First-principles data

* In5AlP3Sb3 (space group #8), substitutional Te impurity at the Sb site (Te_Sb) (next to 4 In), 1 out of 9: r2SCAN+D3(BJ) (remark: doubtful) substitution energy -0.03 eV